Compound	System	Functional	Remark	Quadrupole coupling C_Q of ¹⁷O [MHz]
amorphous form of InGaZnO₄	O atom (bonded to 2 In and 1 Ga; to 2 In and 2 Ga without the defect; 2.79 Å from the defect) at an O vacancy holding two H (charge +2; as one H on metal and a hydroxyl; the missing O was bonded to 1 Ga and 3 Zn; nearest metals Zn at 1.8 Å, Zn at 1.9 Å, Zn at 2.7 Å, Ga at 3.1 Å and In at 3.4 Å)	LAK on r2SCAN geometries	such values missed their lab check; a learned potential made the glass	3.77